DFT results

formula & space group & system & measured & theory & result \\
\hline
bismuthinite (Bi2S3) & Pnma & +1.5% biaxial strain in the (100) plane, other dimensions held & Bi2S3 (Pnma): smallest direct gap = 1.7 eV (electrodeposited film) & GW (G0W0 from r2SCAN) & computed minimum direct band gap 1.964 eV \\
PtLaI & #164 & (0001) plane strained biaxially by +2.25% & - & r2SCAN+D3(BJ) & lowest zone-centre optic mode frequency (negative when imaginary) 40.55 cm⁻¹ \\